Simulation summary

Lanthanum on the hafnium site (La_Hf) in ordered Hf0.5Zr0.5O2 (Pc, no. 7) (polar orthorhombic phase, Hf and Zr in alternate (001) planes, charge +2, spin 3/2, about C1 symmetry, nucleus: Zr with 7 O at 2.03 to 2.28 Å, 8.26 Å from the atom with the most spin) was studied in r²SCAN on HSE06 geometries (remark: a lower, rearranged state exists; the defect's images may have set the spin's place; the isotropic part is numerically unsure by about 3 MHz; the isotropic part lacks core polarization; in a test radical the isotropic part was over 25% off the all-electron value), where its isotropic ⁹¹Zr hyperfine coupling a equals -4.00 MHz.
Within DD-PBE0 on HSE06 geometries, Si on Zr's site next to a vacancy of O in monoclinic ZrO2 (P21/c) (charge -1, spin 1/2, on the O site with 3 Zr at a mean 2.09 Å, about C1 symmetry, nucleus: Zr with 6 O at 2.03 to 2.20 Å, 3.45 Å from the atom with the most spin) (remark: the isotropic part is numerically unsure by about 3 MHz; the isotropic part lacks core polarization) is found to have an isotropic ⁹¹Zr hyperfine coupling a of -10.4 MHz.